Calculated properties

O vacancy plus added SH near the interface between amorphous SiO2 and the amorphous InGaZnO4 beneath it, 0.8 Å into the a-InGaZnO4 from interface 1 by HISS (remark: one site in one model; a metastable level in HSE06; the passivant doesn't stay bonded at the defect; includes a wider rearrangement of the stack; the same calculation in HSE06 missed its lab check) → thermodynamic transition level ε(+2/+1) relative to the valence band maximum of amorphous InGaZnO4 1.53 eV